First-principles data

[GGA-PBEsol] monoclinic AlCo (C2/m), non-spin-polarized (remark: doubtful: it includes the strain energy of another functional's geometry): ΔE vs. the FM-initialized calculation = -0.83 meV per Co atom
[GGA-PBE] cubic ordered Ta0.5Nb0.5Co2 (F-43m), AFM, alternating (001) planes (remark: doubtful: it includes the strain energy of another functional's geometry): ΔE vs. the FM-initialized calculation = 1.03 meV per Co atom
[LDA] orthorhombic PdCo3 (Imm2), non-spin-polarized (remark: doubtful: it includes the strain energy of another functional's geometry): ΔE vs. the FM-initialized calculation = 238.8 meV per Co atom
[GGA-PBEsol] orthorhombic CoLaO3 (Imma), non-spin-polarized: ΔE vs. the FM-initialized calculation = -12.51 meV per Co atom
[LDA] orthorhombic Ag2AuCo (Pmm2), AFM, alternating (100) planes (remark: doubtful: it includes the strain energy of another functional's geometry): ΔE vs. the FM-initialized calculation = 92.63 meV per Co atom
[SCAN] tetragonal Pd2Co3 (I4/mmm), non-spin-polarized (remark: doubtful: it includes the strain energy of another functional's geometry): ΔE vs. the FM-initialized calculation = 759.7 meV per Co atom
[PBEsol+U] monoclinic CoGeO3, non-spin-polarized (remark: doubtful: it includes the strain energy of another functional's geometry): ΔE vs. the FM-initialized calculation = 1508 meV per Co atom
[LDA] cubic Co4N (Pm-3m), non-spin-polarized (remark: doubtful: it includes the strain energy of another functional's geometry): ΔE vs. the FM-initialized calculation = 143.0 meV per Co atom
[LDA] hexagonal Co7Si4 (P-6m2), non-spin-polarized (remark: doubtful: it includes the strain energy of another functional's geometry): ΔE vs. the FM-initialized calculation = -5.43 meV per Co atom
[LDA] monoclinic SnCoAg2O4 (C2/m), AFM, alternating (110) planes (remark: doubtful: it includes the strain energy of another functional's geometry): ΔE vs. the FM-initialized calculation = -32.21 meV per Co atom
[MS2] orthorhombic ZrCoH3 (Cmcm), non-spin-polarized (remark: doubtful: it includes the strain energy of another functional's geometry): ΔE vs. the FM-initialized calculation = 179.1 meV per Co atom
[AM05] antiperovskite Co3ZnC, non-spin-polarized (remark: doubtful: it includes the strain energy of another functional's geometry): ΔE vs. the FM-initialized calculation = 2.09 meV per Co atom
[revTPSS] trirutile Ta2CoO6, non-spin-polarized (remark: doubtful: it includes the strain energy of another functional's geometry): ΔE vs. the FM-initialized calculation = 812.3 meV per Co atom
[RPBE] C14 TaCo2 (P63/mmc), no spin (remark: doubtful: it includes the strain energy of another functional's geometry): ΔE vs. the FM-initialized calculation = 2.92 meV per Co atom
[LDA] α-Co2Si, non-spin-polarized (remark: doubtful: it includes the strain energy of another functional's geometry): ΔE vs. the FM-initialized calculation = 2.69 meV per Co atom
[GGA-PBE] monoclinic CoLiF4 (P21/c), non-spin-polarized (remark: doubtful): ΔE vs. the FM-initialized calculation = -25.77 meV per Co atom
[r²SCAN+rVV10] LaYCo4P4 (C2/m), no spin (remark: doubtful: it includes the strain energy of another functional's geometry): ΔE vs. the FM-initialized calculation = 196.7 meV per Co atom
[LDA (VWN)] tetragonal Co4BC (I422), non-spin-polarized (remark: doubtful: it includes the strain energy of another functional's geometry): ΔE vs. the FM-initialized calculation = 16.69 meV per Co atom
[AM05] monoclinic H4CoO2BrCl (Cm), AFM, alternating (110) planes (remark: doubtful: it includes the strain energy of another functional's geometry): ΔE vs. the FM-initialized calculation = -14.77 meV per Co atom
[GGA-PBE] AuCo2Sn (P-6m2), no spin (remark: doubtful: it includes the strain energy of another functional's geometry): ΔE vs. the FM-initialized calculation = 154.8 meV per Co atom
[GGA-PBE] CdCoO2 (Pmc21), spins alternating (100) planes (remark: doubtful: it includes the strain energy of another functional's geometry): ΔE vs. the FM-initialized calculation = -65.30 meV per Co atom
[GGA-PBEsol] fcc Co, non-spin-polarized (remark: doubtful: it includes the strain energy of another functional's geometry): ΔE vs. the FM-initialized calculation = 127.0 meV per Co atom
[LDA] rhombohedral Sn2Ag3Co3 (R3m), non-spin-polarized (remark: doubtful: it includes the strain energy of another functional's geometry): ΔE vs. the FM-initialized calculation = 33.89 meV per Co atom
[GGA-PBEsol] L10 PtCo (P4/mmm), AFM, alternating (100) planes (remark: doubtful: it includes the strain energy of another functional's geometry): ΔE vs. the FM-initialized calculation = 103.9 meV per Co atom
[PBEsol+U] tetragonal CoCs3Br5 (I4/mcm), non-spin-polarized (remark: doubtful: it includes the strain energy of another functional's geometry): ΔE vs. the FM-initialized calculation = 2931 meV per Co atom
[LDA] tetragonal ordered Co2Sb0.75As0.25 (P4mm), non-spin-polarized (remark: doubtful: it includes the strain energy of another functional's geometry): ΔE vs. the FM-initialized calculation = 0.46 meV per Co atom
[SCAN] orthorhombic PdCo (Pmm2), non-spin-polarized (remark: doubtful: it includes the strain energy of another functional's geometry): ΔE vs. the FM-initialized calculation = 903.5 meV per Co atom
[r²SCAN] CoSO4 (Cmcm), no spin: ΔE vs. the FM-initialized calculation = 1651 meV per Co atom
[LDA] orthorhombic PdCo2 (Cmcm), non-spin-polarized (remark: doubtful: it includes the strain energy of another functional's geometry): ΔE vs. the FM-initialized calculation = 221.4 meV per Co atom
[LDA] TaNb3Co8 (P3m1), no spin (remark: doubtful: it includes the strain energy of another functional's geometry): ΔE vs. the FM-initialized calculation = -0.73 meV per Co atom
[GGA-PBE] trigonal ZnCoO2 (P3m1), AFM, alternating (0001) planes (remark: doubtful: it includes the strain energy of another functional's geometry): ΔE vs. the FM-initialized calculation = -2.95 meV per Co atom
[RPBE] orthorhombic CoK2Se2 (Ibam), non-spin-polarized (remark: doubtful: it includes the strain energy of another functional's geometry): ΔE vs. the FM-initialized calculation = 583.5 meV per Co atom